Calculated properties

Q: What does r²SCAN give for interstitial Si in zinc-blende BP [F-43m] (charge +2)?
A: The distance from Si to B (the 4 nearest B) is 2.02 Å, the stretching force constant between Si and B (the 4 nearest B) is 7.7 eV/Å², the distance from Si to P (the 6 nearest P) is 2.41 Å and the stretching force constant between Si and P (the 6 nearest P) is 6.0 eV/Å².

Task: estimate the r²SCAN result for Si_N in c-boron nitride (+2 charge state with 3 unpaired e⁻).
Answer: distance from Si to B (the 4 nearest B) 1.88 Å and stretching force constant between Si and B (the 4 nearest B) 16.6 eV/Å²